At the DFT (PBE) level, In4GaSbAs4 (I4mm) shows a volume of 24.7 Å³/atom. According to DFT (PBE), BaSrTi₂Se₆ (#123) has a lattice constant a of 5.056 Å, a lattice constant c of 10.09 Å, a density of 5.114 g/cm³, a mean distance to the nearest neighbour of 2.729 Å, a shortest distance from Ti to its first shell of neighbours of 2.508 Å and a longest distance from Ti to its first shell of neighbours of 2.538 Å. At the DFT (PBEsol) level, hcp lanthanum (-2.4% [112̄0] uniaxial strain) (remark: doubtful: the k-mesh, or the interpolation on it, may be too coarse) shows a mean distance to the nearest neighbour of 3.570 Å, a shortest distance from La to its first shell of neighbours of 3.570 Å and a longest distance from La to its first shell of neighbours of 3.667 Å. At the hybrid DFT (HSE06) level, dwornikite (H₂NiSO₅) (+2% [001] uniaxial strain) shows a largest spin moment on one atom of 1.773 μB. According to DFT (PBE), ErS (erbium monosulfide) (#225) (+1.2% [001] uniaxial strain) (remark: not the ground state) has a net moment of 1.11 μB/atom. According to DFT (PBE), VHfNbO₆ (#8) (constrained to the VTiNbO₆ lattice) has a net moment of 0.22 μB/atom. At the MACE-MPA-0 (machine-learned potential) level, Zn₅SeTe₄ (#160) shows a volume of 28.6 Å³/atom. At the DFT (PBE) level, InAlO3 (R32) (-3.6% biaxial strain in the (10-10) plane, other dimensions held) shows a mean electron mass of 0.29 m_e. According to SevenNet-l3i5+D3(BJ) (machine-learned potential), TiSn₂S₃Se₃ (#156) has a shear modulus (Hill average) of 19.59 GPa, a Young's modulus (Hill average) of 49.96 GPa, an elastic constant C11 of 109.9 GPa, an elastic constant C12 of 39.61 GPa, an elastic constant C13 of 15.85 GPa and an elastic constant C33 of 34.40 GPa. According to MACE-MPA-0 (machine-learned potential), Ba₂HfO₄ (#139) (at a pressure of 4 GPa) has a lowest optical phonon at the zone centre (negative if imaginary) of 87.46 cm⁻¹. According to SevenNet-l3i5 (machine-learned potential), Si7Ge (P-43m) (on the lattice of SnSi7) has a shear modulus (Hill average) of 45.26 GPa, a Young's modulus (Hill average) of 110.3 GPa, an elastic constant C11 of 115.1 GPa, an elastic constant C12 of 40.65 GPa and an elastic constant C44 of 51.57 GPa. At the DFT (PBEsol) level, TaNb₃Si₃Ge (#6) (+2.4% [001] uniaxial strain) shows a calculated band gap of 0.00 eV. According to DFT (PBEsol), Ti₃VO₈ (#12) (ε_biax = +1.5% in the (100) plane) (remark: doubtful) has a density of states within about 0.4 eV of the Fermi level of 0.287 states/eV per atom and a spin polarisation near the Fermi level of 85.86 %. At the PET-OMAD-S (machine-learned potential) level, In3Sn (Cmmm) (-1.5% biaxial strain in the (010) plane) (remark: doubtful: it relaxed to a cell whose proportions differ from the given one's by over 8%; without LO-TO splitting) shows a top optical phonon of 110 cm-1. At the PBEsol+D3(BJ) level, antifluorite lithium telluride (#225) (under uniaxial strain of +2.25% in the [001] direction, other dimensions fixed) shows a lowest optical phonon at the zone centre (negative if imaginary) of 284.3 cm⁻¹. According to DFT (PBE), ZrIr2 (Fd-3m) (remark: doubtful: it includes the strain energy of another functional's geometry) has an energy of formation of -0.66 eV/atom.